1. CuBaSiTe3 in Pc: r²SCAN+rVV10 shifted to the HSE06 gap refractive index at 589 nm (at 50° from c) 3.10, refractive index at 589 nm (along b) 3.13, refractive index at 589 nm (at 18° from a) 3.53
2. PuH2CP2O6 in C2/m: DFT (r2SCAN) nearest neighbours (H–C) 1.10 Å, nearest neighbours (P–O) 1.52 Å, nearest neighbours (Pu–O) 2.29 Å